DFT results

crystal; theory; result
hcp Os (10-11)/WC-type MoP (10-11) interface; r2SCAN+rVV10; "work of separation 5.10 J/m2; shortest interatomic distance across the interface 2.36 Å; interfacial contact potential 0.949 eV"
cubic Ta3Al2C (110)/fcc Au (110) interface; r2SCAN+rVV10; "work of separation 3.94 J/m2; shortest interatomic distance across the interface 2.47 Å; interfacial contact potential -0.924 eV"
fluorite-type PtIn2 (111)/rhombohedral Ni3S2 (01-12) interface, fit 2; r2SCAN+rVV10; "shortest interatomic distance across the interface 2.52 Å; interfacial contact potential -0.467 eV"
Tl(0001) on SiO2(110) (rutile structure); r2SCAN+rVV10 with HSE06 band edges; Schottky barrier to the conduction band 3.21 eV